Computed values

* CaLaSe2 (space group P4/mmm): DFT (r2SCAN) bulk modulus 63 GPa
* Ag₂CoSn (space group P6₃/mmc): MACE-MPA-0 (machine-learned potential) bulk modulus 87 GPa
* ordered In₀.₂₅Ga₀.₇₅Te₀.₂₅Se₀.₇₅ (space group Cm): HSE06+D3(BJ) bulk modulus 33 GPa
* ordered Sc₄ZrZn₀.₅Hg₀.₅ (space group I4/mmm): MACE-MPA-0 (machine-learned potential) bulk modulus 52 GPa
* CaAl2C2 (space group P-3m1): DFT (LDA) bulk modulus 139 GPa
* RhIrCu4 (space group P4/mmm): PET-OMAD-S (machine-learned potential) bulk modulus 201 GPa
* Ag₃PdCu₂Sn₂ (space group Amm2): SevenNet-0 (machine-learned potential) bulk modulus 94 GPa
* ordered LiIn₀.₅Ga₀.₅SeTe (space group C2): PET-OMat-S (machine-learned potential) bulk modulus 28 GPa
* ScLiGa₂ (space group R3̄m): DFT (PBEsol) bulk modulus 65 GPa
* BaMgSnSe₄ (space group P4/nbm): PET-OMAD-S+D3(BJ) (machine-learned potential) bulk modulus 26 GPa
* Rh₂AgZn₃ (space group P4/mmm): hybrid DFT (HSE06) bulk modulus 137 GPa
* Ti₃GeN₄O₂ (space group P1): DFT (PBEsol) bulk modulus 91 GPa